Calculated properties

[MACE-MPA-0 (machine-learned potential)] (010) C1 Ge1 Si2 surface in Cm, No. 8, 3.4 Å thin film: surface energy = 0.77 J/m²
[PW91] (010) Au1 Co1 Si2 surface in Pmn2_1, No. 31, 5.5 Å thin film: surface energy = 1.34 J/m²
[PBEsol] (001) Th2S3-type Ti2O3 surface in Pnma, No. 62, 8.1 Å thin film: surface energy = 2.07 J/m²
[LDA] Ge5C in P3m1, (11-20) surface, 7.5 Å film (remark: doubtful: it includes the strain energy of another functional's geometry): surface energy = 0.81 J/m²
[r2SCAN] (010) Al2 Ge1 O7 Si1 surface in Cm, No. 8, 11.8 Å thin film: surface energy = 1.90 J/m²
[PBEsol] TaAsP in C2/m, (100) surface, 4.0 Å film: surface energy = 1.35 J/m²
[CHGNet 0.3.0 (machine-learned potential)] Ga3AsSb2 in P3m1, (11-20) surface, 8.5 Å film: surface energy = 0.21 J/m²
[MACE-MPA-0 (machine-learned potential)] MgSiO3 in C2/m, (100) surface, 15.6 Å film: surface energy = 0.86 J/m²